gaseous TaCl3(OMe)⁺, singlet, cation of: trichloro(methoxo)tantalum by ωB97X-D3(BJ) → zero-point energy 1.268 eV
aluminum and yttrium co-doped monoclinic ZrO2 (P21/c) on 3.12% and 3.12% of cation sites respectively, with 1.56% of O sites vacant for charge compensation, no applied stress, one SQS realization with cell contents Zr30AlYO63 by LDA (remark: not checked against measurements) → average ion-clamped dielectric constant ε∞ 5.20
orthorhombic antipolar ZrO2 (space group No. 61, Pbca) containing scandium on 6.25% of its cation sites and charge-balancing oxygen vacancies on 1.56% of its O sites, +2% biaxial strain relative to the polar phase's (001) plane, lowest-energy orientation for this phase, one Zr30Sc2O63 SQS cell by LDA (remark: not checked against measurements) → smallest of the three pseudocubic lattice parameters 4.908 Å, intermediate pseudocubic lattice parameter 5.115 Å, pseudocubic long-axis length 5.305 Å
Sc(acac)2 adsorbed on Sc/Si-terminated ScSi(010) (axes c < a < b), acac: acetylacetonate by rev-vdW-DF2 (remark: the program warned about an electronic state) → d_min(Sc–Si), adsorbate Sc to surface Si 2.75 Å, minimum Sc(ads)-Sc(surf) bond distance 3.27 Å, d_min(O–Sc), adsorbate O to surface Sc 2.00 Å, d_min(C–Sc), adsorbate C to surface Sc 2.48 Å, longest carbon-carbon bond length in the adsorbate 1.52 Å, r_max(Sc–O), adsorbate-internal bonds 2.23 Å
Ir(111) surface with a 1/4 ML (2×2) oxygen overlayer in fcc hollow sites, N atom (bonded to 2 C and Si; one of 2 alike) of intact adsorbed SiMe2(NMe2)2, adsorbate coverage of 0.98 per nm² by PBEsol ΔSCF on r2SCAN+rVV10 geometries (remark: its lab check passed, but had no case like this) → EB(N 1s) (EF = 0, calibrated to one experimental line) 398.38 eV
S/Cu(110) with 5.6 S atoms nm⁻² adsorbed on the originally clean surface, reaction S(g) → S(surface), 0.72 nm² supercell by rev-vdW-DF2//r2SCAN+rVV10 (remark: r2SCAN+rVV10 missed its lab check) → mean differential reaction energy over the range from zero to this coverage -4.86 eV
cubic Co1 Si2 in Fm-3m, vacancy-assisted Mg migration, on the Si sublattice, in a pair with one Si vacancy by PBEsol on r2SCAN geometries (remark: not checked against measurements; the host rearranges differently round the pair and the lone vacancy) → impurity–vacancy binding energy (positive if attractive) 0.47 eV
SiCl3N(CH3)2* → SiCl2N(CH3)2* + Cl* on Co/Si-terminated CoSi(100) by harmonic transition-state theory on RPBE//rev-vdW-DF2 (remark: DFT didn't follow the whole path) → lg(k_rev/s⁻¹) at 300 °C, site-normalised, unit coverages -1.7, log10 of the probability of reaction per surface impingement from the gas at 300 °C -14.5